With DFT (PBEsol), we obtain for Ag6Al5InO12 (P-31m, #162) an energy of formation of -1.88 eV/atom.
Calculations on Sn2Ge2Se2TeS (Pm, #6) with rVV10 yield a bulk modulus of 28 GPa.